Computed values

When PbGe5 (P2_1/m) is calculated with r2SCAN, the density is 6.164 g/cm³, the average nearest-neighbour interatomic distance is 2.501 Å, the lattice parameter along the a axis is 7.262 Å, the cell length b is 4.155 Å, the unit-cell parameter c is 10.19 Å and the lattice parameter β (conventional cell) is 90.34 °. When ScBi2FeO6 (R-3) is calculated with r2SCAN, the density is 7.749 g/cm³, the average nearest-neighbour interatomic distance is 2.119 Å, the lattice parameter along the a axis is 5.662 Å, the unit-cell parameter c is 14.23 Å and the Sc-site bond length averaged over the 6 nearest neighbours is 2.109 Å.